Crystal  System  Functional  Remark  Result
the aqueous cleavage of the B-O bond of B(OH)F-OSi(OH)3 (a cluster model of borosilicate glass) by H2PO4⁻  3 further explicit waters, etchant at 1 mol/L, associative path  ωB97M-V/SMD//B3LYP-D4  this method missed its lab check; the change with temperature is unreliable  free energy of activation ΔG$_{act}$ (80 °C, max. rise from reactants or any prior minimum) 40.6 kJ/mol; log10 of the pseudo-first-order Eyring rate constant per bond in s⁻¹ at 80 °C and 1 mol/L etchant 6.9; free energy of activation ΔG$_{act}$ (160 °C, max. rise from reactants or any prior minimum) 44.7 kJ/mol; log10 of the pseudo-first-order Eyring rate constant per bond in s⁻¹ at 160 °C and 1 mol/L etchant 7.6
aqueous-phase rupture of the Si–O linkage by HF in titanium silicate modeled as the cluster Si(OH)$_3$-OTi(OH)$_3$  3 further explicit waters, etchant at 1 mol/L, associative path  ωB97M-V/SMD//B3LYP-D4  this method missed its lab check; the change with temperature is unreliable; the metal has fewer neighbors than in many solids, so may react far more easily than its film; the metal may hold too few waters; forms with a further bridge, which can be much lower, were left out  free energy of activation ΔG$_{act}$ (80 °C, max. rise from reactants or any prior minimum) 40.1 kJ/mol; log10 of the pseudo-first-order Eyring rate constant per bond in s⁻¹ at 80 °C and 1 mol/L etchant 6.9
W-O cleavage by aqueous acetic acid in a WO$_2$(OH)-OWO$_2$OH cluster representing WO$_3$  3 further explicit waters, etchant at 1 mol/L, a path on which the metal first binds the new group  ωB97M-V/SMD//B3LYP-D4  this method missed its lab check; the change with temperature is unreliable; the metal has fewer neighbors than in many solids, so may react far more easily than its film; the metal may hold too few waters; ωB97M-V's barriers on metals are below measured ones; forms with a further bridge, which can be much lower, were left out  free energy of activation ΔG$_{act}$ (80 °C, max. rise from reactants or any prior minimum) 42.6 kJ/mol; log10 of the pseudo-first-order Eyring rate constant per bond in s⁻¹ at 80 °C and 1 mol/L etchant 6.6
Si-O bond-breaking step in wet etching of SiO$_2$ (modeled by the Si(OSiH$_3$)F$_2$-OSiH$_3$ cluster) by liquid water  4 further explicit waters, in pure water, associative path  ωB97M-V/SMD//B3LYP-D4  this method missed its lab check; the change with temperature is unreliable  free energy of activation ΔG$_{act}$ (80 °C, max. rise from reactants or any prior minimum) 57.1 kJ/mol; lg(k/s⁻¹) per bond from Eyring theory in pure H2O at 80 °C 4.4; free energy of activation ΔG$_{act}$ (160 °C, max. rise from reactants or any prior minimum) 74.2 kJ/mol; lg(k/s⁻¹) per bond from Eyring theory in pure H2O at 160 °C 4.0
the aqueous cleavage of the Si-H bond of SiH3-H by F⁻ with NH4⁺  3 further explicit waters, etchant at 1 mol/L, its parts already together, associative path  ωB97M-V/SMD//B3LYP-D4  this method missed its lab check; the change with temperature is unreliable  free energy of activation ΔG$_{act}$ (80 °C, max. rise from reactants or any prior minimum) 94.2 kJ/mol; decadic logarithm of the Eyring–Polanyi rate per bond in s⁻¹ at 80 °C with the pre-formed etchant complex at 1 mol dm⁻³ -1.1
H$_3$O⁺-mediated Si–N hydrolysis in the SiN_x cluster model Si(NHSiH$_3$)(NH$_2$)$_2$-NH$_2$ in aqueous acid  3 further explicit waters, etchant at 1 mol/L, associative path  ωB97M-V/SMD//B3LYP-D4  this method missed its lab check; the change with temperature is unreliable; ωB97M-V's Si-N barriers are far below those from measured etch rates  Gibbs energy of activation at 80 °C taken as the largest increase from the reactants or any preceding minimum on or off the reaction path 28.3 kJ/mol; log10 of the pseudo-first-order Eyring rate constant per bond in s⁻¹ at 80 °C and 1 mol/L etchant 8.7; Gibbs energy of activation at 160 °C taken as the largest increase from the reactants or any preceding minimum on or off the reaction path 34.4 kJ/mol
breaking of the Zr-O bond in a cluster model of ZrO$_2$, ZrF$_3$-OZr(OH)$_3$, on reaction with OH⁻ in the aqueous phase  3 further explicit waters, etchant at 1 mol/L, hydrolysis  ωB97M-V/SMD//B3LYP-D4  this method missed its lab check; the change with temperature is unreliable; the metal has fewer neighbors than in many solids, so may react far more easily than its film; the metal may hold too few waters; ωB97M-V's barriers on metals are below measured ones; forms with a further bridge, which can be much lower, were left out  free energy of activation ΔG$_{act}$ (80 °C, max. rise from reactants or any prior minimum) 62.5 kJ/mol; log10 of the pseudo-first-order Eyring rate constant per bond in s⁻¹ at 80 °C and 1 mol/L etchant 3.6
aqueous Nb–N bond cleavage by H2O2 (O–O bond intact) in the NbO(OH)2-NHNbO(OH)2 cluster model of an oxidized niobium nitride surface  3 additional explicit H₂O, etchant at 1 mol L⁻¹, path starting with binding of the new group at the metal center  ωB97M-V/SMD//B3LYP-D4  this method missed its lab check; the change with temperature is unreliable; the metal has fewer neighbors than in many solids, so may react far more easily than its film; the metal may hold too few waters; ωB97M-V's barriers on metals are below measured ones; forms with a further bridge, which can be much lower, were left out  free energy of activation ΔG$_{act}$ (80 °C, max. rise from reactants or any prior minimum) 7.3 kJ/mol; log10 of the pseudo-first-order Eyring rate constant per bond in s⁻¹ at 80 °C and 1 mol/L etchant 11.8
Cd-Te bond-breaking step in wet etching of CdTe (modeled by the Cd(OH)(H$_2$O)$_2$-TeH cluster) by liquid water  3 further explicit waters, in pure water, hydrolysis  ωB97M-V/SMD//B3LYP-D4  this method missed its lab check; the change with temperature is unreliable; the metal has fewer neighbors than in many solids, so may react far more easily than its film; the metal may hold too few waters; ωB97M-V's barriers on metals are below measured ones  free energy of activation ΔG$_{act}$ (80 °C, max. rise from reactants or any prior minimum) 64.8 kJ/mol; lg(k/s⁻¹) per bond from Eyring theory in pure H2O at 80 °C 3.3; free energy of activation ΔG$_{act}$ (160 °C, max. rise from reactants or any prior minimum) 80.4 kJ/mol; lg(k/s⁻¹) per bond from Eyring theory in pure H2O at 160 °C 3.3
aqueous oxidation of the Si-B bond of SiH2(OH)-BH3⁻ (a cluster model of boron-doped silicon) by H2O2 with HCl  3 further explicit waters, etchant at 1 mol/L, its parts already together, one-step oxidation  ωB97M-V/SMD//B3LYP-D4  this method missed its lab check; the change with temperature is unreliable; another of the molecules may react from a side branch more easily; a lower path may exist  Gibbs energy of activation at 80 °C taken as the largest increase from the reactants or any preceding minimum on or off the reaction path 119.7 kJ/mol; decadic logarithm of the Eyring–Polanyi rate per bond in s⁻¹ at 80 °C with the pre-formed etchant complex at 1 mol dm⁻³ -4.8
aluminum–oxygen bond rupture by the combined action of HF and H$_3$O⁺ in water for the Al(OH)$_2$(H$_2$O)–OSi(OH)$_3$ cluster representing aluminum silicate  3 further explicit waters, etchant at 1 mol/L, its parts already together, a path on which the metal first binds the new group  ωB97M-V/SMD//B3LYP-D4  this method missed its lab check; the change with temperature is unreliable; the metal has fewer neighbors than in many solids, so may react far more easily than its film; the metal may hold too few waters; ωB97M-V's barriers on metals are below measured ones; forms with a further bridge, which can be much lower, were left out  free energy of activation ΔG$_{act}$ (80 °C, max. rise from reactants or any prior minimum) 67.7 kJ/mol; decadic logarithm of the Eyring–Polanyi rate per bond in s⁻¹ at 80 °C with the pre-formed etchant complex at 1 mol dm⁻³ 2.8
the aqueous oxidation of the Ge-H bond of GeH2(GeH3)-H (a cluster model of germanium) by H2SO5  3 further explicit waters, etchant at 1 mol/L, its parts already together, one-step oxidation  ωB97M-V/SMD//B3LYP-D4  this method missed its lab check; the change with temperature is unreliable; B3LYP-D4 and ωB97M-V disagree, so the saddle may be misplaced; probably too high, as this functional overestimates saddles with a long O-O bond; ωB97M-V's barriers for Ge and SiGe are far above those from measured etch rates  free energy of activation ΔG$_{act}$ (80 °C, max. rise from reactants or any prior minimum) 133.8 kJ/mol; decadic logarithm of the Eyring–Polanyi rate per bond in s⁻¹ at 80 °C with the pre-formed etchant complex at 1 mol dm⁻³ -6.9; free energy of activation ΔG$_{act}$ (130 °C, max. rise from reactants or any prior minimum) 141.7 kJ/mol; decadic logarithm of the Eyring–Polanyi rate per bond in s⁻¹ at 130 °C with the pre-formed etchant complex at 1 mol dm⁻³ -5.4